Simulation summary

Q: What does r2SCAN+rVV10 on rev-vdW-DF2 geometries give for an ordered monolayer of the thiol C4H10S (R-SH → RS* + ½ H2, R = butyl) on bare TiC(100) (4.29 molecules per nm², 2 per cell) (remark: this kind of calculation missed its lab check; such changes were mostly too negative)?
A: The change in work function on coating is -2.10 eV.

Q: What does r²SCAN give for an O atom (bonded to 1 In and 3 Zn; 2.97 Å from the defect) at an O vacancy (charge +2; the missing O was bonded to 2 In and 2 Zn; nearest metals Zn at 2.1 Å, Zn at 2.5 Å, In at 2.5 Å, Zn at 2.9 Å and In at 2.9 Å) in amorphous indium zinc oxide with an atomic In:Zn ratio of 1:3 (remark: not checked against measurements; a learned potential made the glass; includes a lasting rearrangement of the glass; without the cell's charged background, about 0.2 eV higher per unit of positive charge; with the core hole its sign may differ)?
A: The initial-state O 1s binding-energy shift (relative to its element's mean in the defect-free film) is 0.66 eV and the initial-state O 1s binding-energy shift (relative to the same atom without the defect) is 0.23 eV.

Q: What does LAK on r2SCAN geometries give for a Zn atom (bonded to 4 O at 1.86 to 2.04 Å) in amorphous gallium zinc oxide with an atomic Ga:Zn ratio of 2:1 (pristine, quenched model 6) (remark: such values missed their lab check; a learned potential made the glass)?
A: The quadrupole coupling C_Q of ⁶⁷Zn is 23.6 MHz.

Task: estimate the RPBE-D3(0) on r2SCAN+rVV10 geometries result for one Se atom on free-standing graphene with a single C vacancy whose 3 rim atoms are replaced by N (at the TS for diffusion through the layer) (remark: bonds of the sheet break open).
Answer: net spin moment 1 μB

Q: What does rev-vdW-DF2 give for Al(C2H5)2Cp adsorbed on Al/Ru-terminated RuAl(110) (remark: an adsorbate's ring lies on the surface, and has nearly left its metal)?
A: The zero-point energy change on adsorption is -0.08 eV, the net Bader charge on the adsorbate is -0.24 e, the work function change on adsorption (one adsorbate per 1.77 nm²) is -0.66 eV and the highest harmonic wavenumber of the adsorbate is 3077 cm-1.

Q: What does one-shot HSE06 on r2SCAN+rVV10 orbitals and geometries give for a free-standing (100) film of 6 cation layers cut from antipolar orthorhombic (Pbca) Hf0.5Zr0.5O2 (indexed on a 10.0 × 5.2 × 5.1 Å cell, Hf and Zr in alternate planes, with 2 HF taken up on each face per 27 Å² cell) (remark: not checked against measurements; sensitive to the arrangement of H; the k-mesh can miss a band edge)?
A: The ionisation energy (mean of both faces) is 8.83 eV, the electron affinity (mean of both faces) is 2.98 eV and the calculated band gap (counting any surface states) is 5.8 eV.

Q: What does harmonic transition-state theory on rev-vdW-DF2 give for the reaction Ti(N(CH3)2)2Cl2* → Ti(N(CH3)2)2Cl* + Cl* on Si-terminated C54-TiSi2(111) precovered with 13.9 H per nm² (1.36 nm² cell) (remark: this method missed its lab check on clean surfaces' barriers; the surface itself rearranges; may include a further rebuilding of the surface; any barrier to entering the layer is left out; may be too fast, as any rise to the separated fragments isn't counted)?
A: The log10 of the reaction probability per collision from the gas (300 °C, if the layer doesn't block it) is -9.1.

Task: estimate the r2SCAN+rVV10 result for magnesium and tantalum co-doped ZrO2, monoclinic P21/c polymorph, 6.25% and 12.5% of cation sites respectively (no applied stress, one SQS realization with cell contents Zr26Ta4Mg2O64).
Answer: density 6.282 g/cm³ and effective polar phonon frequency 344 cm-1